Simulation summary

## trigonal MgZrPd (space group P31m), neutral Mg-on-Pd antisite (6-fold site), 27-atom host supercell
r²SCAN+D3(BJ)+SOC results
remark: doubtful: the average over energy may be far from the value at the Fermi level itself, and can even change the other way
near-Fermi-level density of states (DOS, window half-width ≈ 0.4 eV): 0.790 states/eV per atom

## monoclinic Ga12Al6O2N13As3 (space group Cm), closely spaced dopants
DFT-PBEsol results
near-Fermi-level density of states (DOS, window half-width ≈ 0.4 eV): 0.116 states/eV per atom

## CuAl2-type Ta2Ni, substitutional In impurity at the Ni site, 1 of 8 replaced
r²SCAN+rVV10 results
near-Fermi-level density of states (DOS, window half-width ≈ 0.4 eV): 0.825 states/eV per atom

## monoclinic IrCu2O5 (space group C2/c)
DFT-PBEsol results
near-Fermi-level density of states (DOS, window half-width ≈ 0.4 eV): 0.672 states/eV per atom

## rhombohedral Sr2Rh3Pt (space group R-3m), neutral Rh-on-Pt antisite, 24-atom host supercell
DFT-r2SCAN results
near-Fermi-level density of states (DOS, window half-width ≈ 0.4 eV): 0.910 states/eV per atom

## Sc3Pd2Zn3 (space group P-62m), neutral Zn interstitial, 24-atom cell
DFT-HSE06 results
near-Fermi-level density of states (DOS, window half-width ≈ 0.4 eV): 0.472 states/eV per atom

## tetragonal Au5CuBi (space group P4/mmm), substitutional Ni impurity at the Cu site, 1 of 4 replaced
DFT-r2SCAN results
near-Fermi-level density of states (DOS, window half-width ≈ 0.4 eV): 0.401 states/eV per atom

## kotulskite (palladium monotelluride) (space group P6_3/mmc), substitutional Cl impurity at the Te site, 1 of 16 replaced
DFT (LDA) results
near-Fermi-level density of states (DOS, window half-width ≈ 0.4 eV): 0.537 states/eV per atom